First-principles data

1. AgCu₂Al in Pm: WC density of states within about 0.4 eV of the Fermi energy 0.280 states/eV per atom
2. Pt₂Al(100) in Pnma, 10.8-Å-thick slab: mBEEF workfunction 4.86 eV
3. Y₅SiSe₄ in I4/m, neutral interstitial Se (Seᵢ), 30-atom host supercell, chemical potentials taken from the elemental phases: DFT-r2SCAN E_f 1.82 eV
4. Ba₂AgLiTe₂F₂ in P4̄m2: DFT-PBEsol average volume per atom 24.0 Å3/atom
5. Ga₇P₂As₅ in I4̄m2, Te dopant on an As site (Te_As) (site 3 of 3), on 1 of 10 sublattice sites: DFT-HSE06 (remark: doubtful: it includes the strain energy of another functional's geometry) substitutional energy 1.54 eV
6. In₂Ga₂N₃As(010) in Cm, 8.5-Å-thick slab: DFT-PBEsol conduction band minimum below the vacuum level 4.62 eV
7. CaIrP in I4₁md: DFT-r2SCAN average volume per atom 19.1 Å3/atom
8. Ag3BrI2 in Imm2, (010) surface, 20.2 Å film: r2SCAN+SOC ionization potential (IP) 5.93 eV
9. MoV₃S₈ in P1: HISS largest on-site spin moment 1.417 μ_B
10. Pt2SnSb3 in Pm, neutral Pt vacancy (next to 5 Sb and 1 Sn), 24-atom cell: DFT-r2SCAN density of states within about 0.4 eV of the Fermi energy 0.353 states/eV per atom
11. Sr₄IrAu in P4/mmm: DFT (LDA) (remark: doubtful: it includes the strain energy of another functional's geometry) heat of formation -0.29 eV atom⁻¹
12. tetragonal SrHfO₃, Pt dopant on a Hf site (Pt_Hf), x_Pt = 12.5%: DFT-r2SCAN calculated maximum gap around the Fermi energy 2.563 eV, calculated HOMO-LUMO energy gap ΔE_HL 2.563 eV [measured: undoped SrHfO3 (cubic perovskite, Pm-3m): band gap = 6.1 eV]